DFT results

We ran DFT (PBEsol) on TaVCN [Cm, #8] and found that its DOS within ~0.4 eV of EF is 0.596 states/eV per atom and its mixing energy relative to TaVN2 and TaVC2 in the Pmm2 structure is -16.98 meV atom⁻¹.
When a neutral P vacancy (next to 2 B) in B3AlP4 [P-4m2] (32-atom cell) is calculated with HSE06 hybrid DFT, the theoretical max. energy gap near EF is 0.528 eV, the net magnetic moment of the simulation cell (spin only) is 1 μ_B and the largest single-site spin moment (m_max) is 0.114 μ_B.